Computed values

We ran r²SCAN+rVV10 on the reaction Ru(EtCp)2 → Ru(EtCp)* + EtCp* (Ru(EtCp)2 = bis(ethylcyclopentadienyl)ruthenium) at a full inhibitor layer of imidazole (bound by imidazole → C3H3N2* + ½ H2; 6.1 per nm²) on clean (111) facet of Cu (1.48 nm² cell) (remark: not checked against measurements; a surface atom is drawn up, over an unknown barrier; from a constrained structure, not a true saddle) and found that its apparent activation energy relative to the separated reactants is 4.15 eV and its activation barrier from the adsorbed state is 4.83 eV.